Calculated properties

With r2SCAN, we obtain for TaNbSi (space group Pnma) a magnetic moment of 0.0 μB/atom. Calculations on CsRbBa₃RhTa₃O₁₃ (space group Cmcm, #63) with r2SCAN+rVV10 yield a formation energy of -2.9 eV/atom.